First-principles data

| crystal | space group | system | method | θD from elastic constants [K] |
|---|---|---|---|---|
| ordered Sc0.4Al0.4Ga0.2N | No. 166 | - | GGA-PBEsol | 842.9 |
| In3GaAl2Sb6 | No. 25 | - | PET-MAD-S 1.6 (machine-learned potential) | 219.8 |
| Nb8Pd | Fmmm | - | r²SCAN | 311.6 |
| Pd6CuAl2 | No. 69 | - | r²SCAN | 339.9 |
| Ag2ZnBr2I2 | No. 1 | - | GGA-PBEsol | 119.3 |
| ordered Mg0.25Zn0.75S0.75Se0.25 | No. 8 | - | r²SCAN | 328.3 |
| Ge3O4 | Pbam | - | GGA-PBEsol | 356.4 |
| Zr2CoAs2 | No. 194 | - | HSE | 425.5 |
| HfCo3 | No. 221 | - | GGA-PBEsol | 382.0 |
| Y2ScAlO6 | No. 148 | - | GGA-PBEsol | 585.6 |
| Mg3Cd2ZnS6 | No. 115 | - | BEEF-vdW | 292.6 |
| Ag2AuSb4 | C2/m | - | DFT-LDA | 126.6 |
| Ba2SrI6 | P-62m | - | GGA-PBEsol | 146.3 |
| ordered ZrGa0.75Al0.25 | No. 25 | - | HSE | 417.0 |
| SrSbAsO6 | P312 | - | GGA-PBEsol | 446.6 |
| Cs2K2Mg4Sb3As | I4mm | - | r²SCAN | 185.9 |
| Fr2PdH4 | No. 139 | - | HSE | 108.0 |
| ordered Cd0.25Hg0.25Zn0.5Se | No. 6 | - | r²SCAN | 209.2 |
| Hf3NiO | No. 63 | cell parameters taken from Hf3NiN | GGA-PBEsol | 338.6 |
| V8CrMo | C2/m | - | GGA-PBEsol | 358.7 |
| CeIn2 | No. 65 | - | GGA-PBEsol | 249.6 |
| In4GaAlP6 | No. 8 | - | PET-MAD-S 1.6 (machine-learned potential) | 334.9 |
| BeCd2Se2Te | No. 156 | - | r²SCAN | 215.2 |
| CaMoN2 | No. 59 | - | r²SCAN | 578.0 |
| Al6NAs5 | No. 146 | - | HSE | 438.4 |
| ZnSiN2 | No. 160 | - | GGA-PBEsol | 668.9 |
| TaAu5 | No. 65 | - | GGA-PBEsol | 178.6 |
| K2YBiS4 | No. 10 | - | r²SCAN | 296.0 |
| Sr2AsI | R-3m | - | HISS | 204.3 |
| MoSeTe | No. 12 | - | r2SCAN+rVV10 | 196.6 |
| ordered AlAs0.8Sb0.2 | No. 82 | - | GGA-PBEsol | 355.3 |
| BaPdAuGa | No. 160 | cell parameters taken from BaPdCuGa | r²SCAN | 192.5 |